Calculated properties

Q: What does DFT (LDA) give for rhombohedral Ag2BaGa [R-3m, #166]?
A: The volume is 24.7 Å³/atom.

Q: What does r²SCAN+SOC give for tetragonal CdIn2LaZn [I-4m2, #119]?
A: The volume is 24.7 Å³/atom.